According to PBEsol+D3(BJ), a (001)-oriented film of gold bismuth oxide (AuBiO₂) (approximately 12 Å thick, indexed in the ordered unit cell, with Sb on the outermost Bi sites) has a conduction band minimum below the vacuum level of 3.70 eV. At the PBEsol level, the (11-20) surface of Cd3ZnS4 (R3m) (4.0 Å film) shows a conduction band minimum below the vacuum level of 3.80 eV. At the HSEsol level, a 2D form of rhombohedral As₂SSe₂ (R3̄m) (layer count 1) shows a conduction band minimum below the vacuum level of 4.40 eV. At the rVV10 level, a 2D form of trigonal PbZnSeTe (P3m1) (layer count 1) (remark: doubtful) shows a conduction band minimum below the vacuum level of 4.53 eV. At the BEEF-vdW level, a (1 1 0) slab of monoclinic Sc₄TiO₄Se₄ (C2/m) (thickness t = 10.1 Å) shows a conduction band minimum below the vacuum level of 5.25 eV. According to LDA, a (112̄0) slab of trigonal TlCdAsBr₆ (P312) (thickness t = 6.9 Å) has a conduction band minimum below the vacuum level of 4.18 eV. According to r²SCAN+rVV10, a sheet of CoSb2O3Br2 (P-1) (1 layer) (remark: not the ground state) has a conduction band minimum below the vacuum level of 3.92 eV. According to PBEsol, a (0 0 1) slab of monoclinic zirconium titanate (C2/m) (thickness t = 7.2 Å) has a conduction band minimum below the vacuum level of 3.30 eV. At the HSE06 level, the (110) surface of InGaBi2 (I-42d) (4.6 Å film) shows a conduction band minimum below the vacuum level of 3.57 eV. At the HSE06 level, the (110) surface of Ba2SrCl6 (Immm) (8.2 Å film) shows a conduction band minimum below the vacuum level of 1.50 eV. At the HSE06 level, a (0 0 1) slab of monoclinic Ba₄PbAt₄ (C2/m) (thickness t = 10.6 Å) shows a conduction band minimum below the vacuum level of 2.48 eV. At the PBEsol level, a (0 1 0) slab of monoclinic indium gallium aluminum selenide (In₂GaAlSe₆) (C2/c) (thickness t = 8.2 Å) shows a conduction band minimum below the vacuum level of 5.12 eV.